Computed values

Crystal  Symmetry  System  Theory  Remark  Result
In6PAs5  P3m1, #156  neutral V_In center (site 1 of 6), 36-atom cell, from the pure elements  r2SCAN meta-GGA  doubtful  formation energy 3.9 eV
GeCrTe3  -  Al_Cr center in a sheet, 1 in 6  DFT (PBE)  -  net spin moment of the cell 15 μB; largest spin moment on one atom 3.537 μB
Ag3Ga3Ta2  P-4m2, #115  -  DFT (PBEsol)  -  density of states within about 0.4 eV of the Fermi level 0.728 states/eV per atom
RuSeTe  Pmn21, #31  (100)-oriented surface, 5.9 Å film  DFT-LDA  -  work function 5.1 eV
CuAu  P-6m2, #187  (11-20)-oriented surface, 5.7 Å film  DFT (PBE)  -  surface energy 1.0 J/m2
ordered Sn0.0625Ge0.0625Si0.875  P-42m, #111  neutral Ge_i center, 32-atom cell, from the pure elements  PET-OMat-S (machine-learned potential)  -  formation energy 3.3 eV
PtAg3  Pm-3m, #221  -  PBE+SOC  -  mean Fermi velocity 7.693 10⁵ m/s
AlYN2  P3m1, #156  -  DFT (PBEsol)  -  lattice constant a 3.453 Å; lattice constant c 16.29 Å; density 4.261 g/cm³; mean distance to the nearest neighbour 1.993 Å; mean distance from Al to its 4 nearest neighbours 2.002 Å